First-principles data

| formula | system | functional | remark | ΔE_seg (bulk Ru substitutional reference, negative = exothermic segregation) [eV] |
|---|---|---|---|---|
| Nb at the Σ13 symmetric tilt grain boundary of hcp Ru with boundary plane (31-40) and tilt axis [0001] | substituting on the most compressed Ru site, one solute atom per 0.83 nm² | DFT (r2SCAN) | this method missed its lab check | -0.21 |